A neutral N vacancy in Ti8CN7 [Fm-3m] was studied in r2SCAN, where its change of the net moment by a vacancy equals 0.00 μB.

Within r2SCAN, neutral V_{O} in magnesium orthotellurate [R-3] is found to have a change of the net moment by a vacancy of 0.00 μB.

Within r²SCAN+rVV10, a neutral In vacancy in In2SnSe4 [C2/m] is found to have a change of the net moment by a vacancy of 0.00 μB.

Neutral V_{B} in calcite-type indium(III) borate [R-3c] was studied in r²SCAN+rVV10, where its change of the net moment by a vacancy equals 1 μB.

Neutral V_{Cu} in Cu2SnTe3 [Imm2] was studied in r²SCAN+rVV10, where its change of the net moment by a vacancy equals 0.00 μB.

Within r2SCAN, neutral V_{O} in BaSr3Sn4O12 [Pm] is found to have a change of the net moment by a vacancy of 0.00 μB.

Neutral V_{S} in ordered Mg0.25Cd0.75S [Pmn2_1] was studied in r2SCAN, where its change of the net moment by a vacancy equals 0.00 μB.

Within r2SCAN, neutral V_{O} in Ag6SiO4(SO4) [I4_1/amd] is found to have a change of the net moment by a vacancy of 0.00 μB.

Neutral V_{Ga} in defect chalcopyrite mercury selenogallate was studied in r2SCAN, where its change of the net moment by a vacancy equals 1 μB.

Neutral V_{Zn} in ordered Mg0.8Zn0.2Se [Cmc2_1] was studied in r2SCAN, where its change of the net moment by a vacancy equals 0.00 μB.

Within r2SCAN, neutral V_{O} in chromic anhydride [Ama2] is found to have a change of the net moment by a vacancy of 2 μB.

Neutral V_{O} in Ag2GeTeO6 [R3] was studied in r2SCAN, where its change of the net moment by a vacancy equals 0.00 μB.